1. β-NaN3, -1.6% equibiaxial strain in (0001): DFT (LDA) computed band gap 3.81 eV
2. AgLa in Pm-3m: DFT (r2SCAN) (remark: doubtful) shear modulus (Hill average) 15.22 GPa, Young's modulus (Hill average) 41.81 GPa, Poisson's ratio (Hill average) 0.373
3. hexagonal Li3P: HSE06@PBE computed band gap 1.33 eV
4. tetragonal TiSiC2 in P-4m2, -1% equibiaxial strain in (110): DFT-PBEsol hole mass (harmonic mean over directions) 1.178 m_e, shear modulus (Hill average) 57.56 GPa, Young's modulus (Hill average) 157.2 GPa, energy relative to the unstrained cell 1.367 meV/atom, mean in-plane stress, positive in tension -1.818 GPa